Compound; Space group; System; Functional; Calculated largest gap near EF [eV]; Calculated energy gap between occupied and unoccupied states [eV]
ZrSn₃O₈; Immm, No. 71; neutral O vacancy (site 3 of 3), 24-atom supercell; HSE06@PBE; 1.930; 1.930